Computed values

(100) orthorhombic ordered Sn0.25Si0.75 surface (Pmn21, orthorhombic), 8.1 Å film, hydrogen-capped | rVV10 | VBM depth below vacuum 4.82 eV
monoclinic ordered In0.75Ga0.25Se (Pm, monoclinic), 2D form, 1 layer | PBE+D3(BJ) (remark: doubtful) | VBM depth below vacuum 5.91 eV